{"compound": "NaV₃O₇", "space_group": "P1", "method": "HSE06 hybrid DFT", "formation energy [eV/atom]": -2.50}
{"compound": "Hg₃Bi₄Sb₂(0 0 1) slab", "space_group": "C2/m", "method": "r2SCAN+rVV10", "surface energy [J/m2]": 0.37}
{"compound": "Mn₂Pd₃", "space_group": "I4/mmm", "method": "r2SCAN with spin-orbit coupling, self-consistent", "self-consistent anisotropy constant K in r2SCAN [MJ/m³]": -0.72, "self-consistent anisotropy energy per magnetic atom in r2SCAN [meV]": -0.166}
{"compound": "Mg3BN3", "space_group": "P63/mmc", "method": "r2SCAN+rVV10", "shear modulus [GPa]": 40, "Young's modulus [GPa]": 108}
{"compound": "AlSb", "space_group": "F4̄3m", "lab value": "formation enthalpy = -50.2 kJ/mol (cubic, 298 K)", "method": "r2SCAN meta-GGA", "formation energy [eV/atom]": -0.27}
{"compound": "full-Heusler Li₂TlBi", "method": "r2SCAN meta-GGA", "volume [Å³/atom]": 22.9}
{"compound": "AgPF₆(1 1 1) slab", "space_group": "Fm3̄m", "method": "r2SCAN+rVV10", "remark": "may be polar", "surface energy [J/m2]": 0.81}
{"compound": "Ba₃Ti₂O₆", "space_group": "I4/mmm", "method": "PBEsol+DMFT at 600 K, paramagnetic", "mass enhancement by DMFT": 1.47, "electronic heat capacity coefficient γ by DMFT, per formula unit [mJ/(mol K²)]": 17.2, "instantaneous local moment by DMFT [μB]": 1.303, "lasting local moment by DMFT [μB]": 0.29, "paramagnet's gap by DMFT [eV]": 0.0}
{"compound": "Ca2P2S6", "space_group": "P21/c", "method": "r2SCAN meta-GGA", "volume [Å³/atom]": 22.2}
{"compound": "Ta₃Ga₂(2 0 1) slab", "space_group": "P4/mbm", "method": "r2SCAN meta-GGA", "surface energy [J/m2]": 2.48}
{"compound": "K₂Mo₃O₁₀", "space_group": "C2/c", "lab value": "density = 3.64 g/cm³ (single crystal, X-ray density, X-ray diffraction)", "method": "r2SCAN+U", "density [g/cm³]": 3.57, "energy above competing phases [meV/atom]": -3}
{"compound": "Ti2Mn4Al3", "space_group": "P-3m1", "system": "(02-23) surface", "method": "r2SCAN meta-GGA", "surface energy [J/m2]": 1.73}
{"compound": "orthorhombic SiSe2", "space_group": "Ibam", "method": "AFQMC on cohesion (against r2SCAN+rVV10)", "correction by AFQMC to the cohesive energy [eV per atom]": -0.06}
{"compound": "HfCuGa", "space_group": "P63mc", "method": "MS2", "net magnetic moment [μB/atom]": 0.00}
{"compound": "BaMg₂P₂", "space_group": "P3̄m1", "method": "r2SCAN meta-GGA", "net magnetic moment [μB/atom]": 0.00}
{"compound": "TiP2", "space_group": "Pnma", "system": "compare: mixture", "method": "RPBE against the same mixture relaxed again", "energy in RPBE above the mixture of its competing phases [meV per atom]": -4}
{"compound": "Sc2Ru", "space_group": "I4/mcm", "method": "r2SCAN meta-GGA", "formation energy [eV/atom]": -0.44}
{"compound": "CdCr₂SeS₃(2 1 1) slab", "space_group": "Imm2", "method": "r2SCAN meta-GGA", "remark": "may be polar", "surface energy [J/m2]": 0.80}
{"compound": "In2TeS2", "space_group": "I41md", "method": "r2SCAN+rVV10", "shear modulus [GPa]": 13, "Young's modulus [GPa]": 33}
{"compound": "Hf₂Ta₂C₃", "space_group": "R3̄m", "method": "r2SCAN meta-GGA", "formation energy [eV/atom]": -0.92}
{"compound": "PdCrTiO6", "space_group": "P42nm", "method": "r2SCAN meta-GGA", "density [g/cm³]": 5.49, "energy above competing phases [meV/atom]": 42, "cohesive energy [eV/atom]": 5.19}
{"compound": "Ti₄Ni₄Ge₇(3 1 0) slab", "space_group": "I4/mmm", "system": "non-spin-polarized", "method": "r2SCAN meta-GGA", "work function [eV]": 4.52}
{"compound": "CoO₂", "space_group": "C2/m", "method": "DFT (HSE06)", "band gap of the HSE06 run from which G0W0 starts [eV]": 2.10}
{"compound": "NbCrGe", "space_group": "P6̄2m", "method": "PBEsol+DMFT at 600 K with a fixed double counting", "magnetic ions' share of the states at the poorer edge of the gap by DMFT, taken as 0 if there is no gap or a wide band sets it [%]": 0.00, "mean lasting moment of the Cr atoms by DMFT [μB]": 1.62}
{"compound": "quadruple perovskite LaCu₃Cr₄O₁₂", "method": "r2SCAN+U", "density [g/cm³]": 6.18, "energy above competing phases [meV/atom]": 19}
{"compound": "K₃NaP₂O₆F₂", "space_group": "P3̄m1", "method": "r2SCAN meta-GGA", "bulk modulus [GPa]": 38}
{"compound": "Ba2NiUO6", "space_group": "Fm-3m", "method": "r2SCAN meta-GGA", "bulk modulus [GPa]": 126}
{"compound": "Fe5Ga2B2", "space_group": "Cmce", "method": "r2SCAN meta-GGA", "net magnetic moment [μB/atom]": 0.00}
{"compound": "Cu₂CdGeTe₂S₂", "space_group": "C2", "method": "a calculation of effective masses (r2SCAN on HSE06's structure, without spin-orbit coupling)", "distance from the holes' edge to the other spin's [eV]": 0.00}
{"compound": "zabuyelite (Li₂CO₃)", "lab value": "formation enthalpy = -1215.9 kJ/mol (298 K)", "method": "r2SCAN meta-GGA", "formation energy [eV/atom]": -2.02}
{"compound": "CaPtSb(2 1 0) slab", "space_group": "Pnma", "method": "r2SCAN+rVV10", "work function [eV]": 4.04}
{"compound": "Na4RuO4", "space_group": "I4/m", "method": "r2SCAN+DMFT at 600 K", "magnetic ions' share of the states at the poorer edge of that gap [%]": 0.00}